Q: What does DFT-HSE06 give for Ir_Al in wurtzite aluminum nitride in P6₃mc, no. 186 (q = -1, S = 3/2, approximately C_3v symmetry)?
A: The total spin population on the Al atoms is 0.23 electrons, the total spin population on the Ir atoms is 1.95 electrons and the total spin population on the N atoms is 0.82 electrons.

Task: estimate the r2SCAN on HSE06 geometries result for Hf on Al's site next to La on Al's site in alpha-Al2O3 in R-3c (charge 0, spin 1/2, about C3 symmetry).
Answer: total spin population on the Al atoms 0.02 electrons, total spin population on the Hf atoms 0.51 electrons, total spin population on the La atoms 0.17 electrons and total spin population on the O atoms 0.30 electrons